DFT results

According to PBE+D3(BJ), neutral interstitial Li (Li_i) in Al2GaAs3 (Imm2, No. 44) (30-atom cell, from the pure elements) (remark: doubtful: it includes the strain energy of another functional's geometry) has an energy of formation of 0.25 eV.
At the MACE-MPA-0 (machine-learned potential) level, neutral Nb on the Ta site (NbTa) (site 2 of 2) in NbTa2TiC4 (R3m, No. 160) (32-atom cell, from the pure elements) shows an energy of formation of 0.25 eV.
At the GGA-PBE level, neutral interstitial O (O_i) in delta′-dititanium nitride (30-atom cell, Ti-rich) (remark: doubtful: it includes the strain energy of another functional's geometry) shows an energy of formation of -4.90 eV.
At the PET-OMAD-S (machine-learned potential) level, neutral interstitial N (N_i) in Al8BC5 (R-3m, No. 166) (42-atom cell, from the pure elements) shows an energy of formation of -1.36 eV.
According to GGA-PBEsol, a neutral C-site vacancy (VC) (site 1 of 5) in ZrHfAl4C5 (R3m, No. 160) (33-atom cell, from the pure elements) has an energy of formation of 0.92 eV.
According to r²SCAN, neutral Ta on the Mo site (TaMo) (site 1 of 2) in Mo2WTaS8 (Pmm2, No. 25) (24-atom cell, from the pure elements) (remark: doubtful: it includes the strain energy of another functional's geometry) has an energy of formation of -0.48 eV.
At the GGA-PBE level, a neutral P-site vacancy (VP) (next to 6 Ag and 3 Ca) in Ag3Ca3AsP2 (P3, No. 143) (27-atom cell, from the pure elements) (remark: doubtful: it includes the strain energy of another functional's geometry) shows an energy of formation of 1.92 eV.
At the SevenNet-0 (machine-learned potential) level, a neutral Ca interstitial (Ca_i) in fluorite calcium fluoride (24-atom cell, F-rich) shows an energy of formation of 16.74 eV.
At the r²SCAN level, neutral W on the Mo site (WMo) (next to 4 Nb and 4 W) in Mo2W3Nb2 (R3m, No. 160) (28-atom cell, from the pure elements) (remark: doubtful: it includes the strain energy of another functional's geometry) shows an energy of formation of 0.11 eV.
At the GGA-PBEsol level, a neutral O interstitial in Sc3In2N5 (C2/m) (30-atom cell, from the pure elements) shows an energy of formation of 0.63 eV.
According to GGA-PBE, a neutral O-site vacancy (VO) (next to 1 Ge and 2 Si) in SnGeSi2O8 (Cmmm, No. 65) (24-atom cell, from the pure elements) has an energy of formation of 3.97 eV.
According to GGA-PBE, a neutral Na-site vacancy (VNa) in O3-ScNaO2 (28-atom cell, from the pure elements) has an energy of formation of 3.79 eV.
At the GGA-PBEsol level, a neutral Al-site vacancy (VAl) in AlGaAu (R-3m, No. 166) (24-atom cell, from the pure elements) (remark: doubtful) shows an energy of formation of 1.62 eV.
At the PBE+D3(BJ) level, a neutral Be vacancy (4-fold site) in BaBe3O4 (P-62c) (64-atom cell, from the pure elements) (remark: doubtful: it includes the strain energy of another functional's geometry) shows an energy of formation of 7.97 eV.
According to r²SCAN+D3(BJ)+SOC, a neutral C-site vacancy (VC) in NbTaC (C2/m, No. 12) (under +1.5% of biaxial strain in the (11-20) plane, 24-atom cell, from the pure elements) (remark: doubtful: it includes the strain energy of another functional's geometry) has an energy of formation of 3.53 eV.
At the r²SCAN level, a neutral V vacancy in Ta2VB6 (R-3m) (36-atom cell, from the pure elements) shows an energy of formation of 0.78 eV.
At the PW91 level, a neutral As interstitial in GaAlAsSb (R3m) (28-atom cell, from the pure elements) (remark: doubtful: it includes the strain energy of another functional's geometry) shows an energy of formation of 2.32 eV.
According to GGA-PBE, a neutral Al-site vacancy (VAl) (site 1 of 2) in Al2GaInN4 (I-4, No. 82) (32-atom cell, from the pure elements) has an energy of formation of 8.87 eV.
According to vdW-DF2, a neutral W-site vacancy (VW) (next to 1 S and 5 Se) in WSSe (Cm, No. 8) (24-atom cell, from the pure elements) (remark: doubtful: it includes the strain energy of another functional's geometry) has an energy of formation of 3.12 eV.
According to r²SCAN, a neutral Ag vacancy (site 3 of 4) in Ag6AlSn (Pmm2) (32-atom cell, from the pure elements) (remark: doubtful: it includes the strain energy of another functional's geometry) has an energy of formation of 0.73 eV.
At the GGA-PBEsol level, neutral P on the In site (PIn) (next to 2 As, 2 P and 2 Sb) in In4PAs2Sb (Cmmm, No. 65) (32-atom cell, from the pure elements) shows an energy of formation of 0.51 eV.
At the PET-OMat-S (machine-learned potential) level, a neutral P-site vacancy (VP) (site 2 of 2) in In5P3As2 (Cm, No. 8) (30-atom cell, from the pure elements) shows an energy of formation of 2.09 eV.
At the DFT-LDA level, a neutral N-site vacancy (VN) (site 5 of 6) in AlGa4InN6 (P3m1, No. 156) (36-atom cell, from the pure elements) (remark: doubtful: it includes the strain energy of another functional's geometry) shows an energy of formation of 5.93 eV.
At the GGA-PBEsol level, a neutral Nb-site vacancy (VNb) in sulvanite copper niobium sulfide (P-43m, No. 215) (32-atom cell, from the pure elements) shows an energy of formation of 5.94 eV.